First-principles data

Crystal & Space group & Theory & Result \\
\hline
V2OF4 & No. 15 & r2SCAN+U & C44 80.8 GPa; C55 36.8 GPa; C66 39.5 GPa; C15 6.4 GPa; C25 -14.2 GPa; C35 -14.4 GPa \\
SrPdAu & No. 74 & r²SCAN & total DOS at the Fermi energy calculated with SOC 0.21 per eV per atom \\
DyNiSb2 & P4/nmm & r²SCAN & resistivity–mean free path product along the worst axis 36.1 ×10⁻¹⁶ Ω m² \\
Y3BiSe & No. 62 & r2SCAN+rVV10 & nearest-neighbour Y–Se distance 2.75 Å; nearest-neighbour Y–Bi distance 3.22 Å \\
C6H5ClN2O & No. 14 & r2SCAN+rVV10 & m_e* (DOS) 10 m_e; effective density of states in the conduction band at room temperature 8.5e+20 per cm³; energy of the next conduction band above the lowest one 0.00 eV; effective mass of holes 4.9 m_e; hole density-of-states effective mass 5.1 m_e; valence band effective density of states N_v at room temperature 2.9e+20 per cm³ \\
LaMoB4 & No. 55 & r2SCAN shifted to the HSE06 gap & index of refraction along a at a wavelength of 589 nm 3.73; real part of the refractive index for E ∥ b at 589 nm 4.24; refractive index n in the crystallographic c direction at λ = 589 nm 4.28 \\
GaS & Pnnm & r²SCAN & average electron effective mass 0.72 m_e \\
LaPt2In & No. 194 & r²SCAN & ω_p 4.67 eV; √⟨v_F²⟩ 6.21 ×10⁵ m/s; ρλ 15.4 ×10⁻¹⁶ Ω m²; lowest free-carrier plasma energy 3.93 eV; largest intraband plasma frequency 5.00 eV; ρλ along the most favorable axis 13.7 ×10⁻¹⁶ Ω m² \\
Ca4Au5Ga3 & No. 8 & r²SCAN & number of electrons in occupied 5d states per Au atom 9.7; centroid of the occupied Au 5d PDOS (E_F = 0) -4.76 eV; number of electrons in occupied 4s states per Ga atom 1.5; centroid of the occupied Ga 4s PDOS (E_F = 0) -6.33 eV; number of electrons in occupied 4p states per Ga atom 2.9; centroid of the occupied Ga 4p PDOS (E_F = 0) -2.49 eV \\
Sc3Ni7Zn2 & No. 166 & r²SCAN & C_abs/V of a small sphere in water (400–700 nm) 18 μm²/μm³; C_abs/V of a small sphere in water (700–1350 nm) 3.5 μm²/μm³ \\
Sr2MnWO6 & No. 12 & r2SCAN+U & hole mass 12° off the bc-plane normal 4.6 m_e; m* of holes at 12° from the c-axis 6.1 m_e; hole effective mass along the b axis 8.0 m_e \\
Fe2RhIr3 & Cmcm & r²SCAN & ω_p 3.54 eV; √⟨v_F²⟩ 3.28 ×10⁵ m/s; ρλ 14.4 ×10⁻¹⁶ Ω m²; lowest free-carrier plasma energy 3.10 eV; largest intraband plasma frequency 3.74 eV; ρλ along the most favorable axis 14.0 ×10⁻¹⁶ Ω m² \\
V4Mn5Al & P4/mmm & r²SCAN & V_zz(Al) -1.03 ×10²¹ V/m²; aluminum electric field gradient (EFG) asymmetry parameter 0.00; magnitude of e²qQ/h at the Al site 3.67 MHz; highest Al NQR frequency 1.10 MHz \\
Y2Ir3GaSi4 & No. 115 & r²SCAN & ε_2^inter(0.5 eV) 74; ε_2^inter(0.75 eV) 41; ε_2^inter(1 eV) 28; ε_2^inter(1.25 eV) 22; ε_2^inter(1.5 eV) 20; ε_2^inter(2 eV) 14 \\
Ni5Cu3Zn3 & No. 1 & r²SCAN & C45 -9.7 GPa; C46 -14.4 GPa; C56 -10.2 GPa \\
ZrFeGa & Imma & r²SCAN & Re(ε) at 633 nm 0.17; imaginary permittivity ε″ at 633 nm 21 \\